{"formula": "Cs2WO4", "sg": "I-42m", "xc": "PBEsol", "static dielectric constant": 4.5}
{"formula": "NaK2I3", "sg": "I4/mmm", "xc": "r²SCAN", "static dielectric constant": 9.8}